rev-vdW-DF2 predicts that tricarbonyl(1,3-cyclohexadiene)ruthenium adsorbed on bare Cu(111) (coverage 1.14 per nm², intact) (remark: at best metastable, as a reacted form is lower in r2SCAN+rVV10) has a shortest C_ads–Cu_surf bond distance of 1.98 angstrom.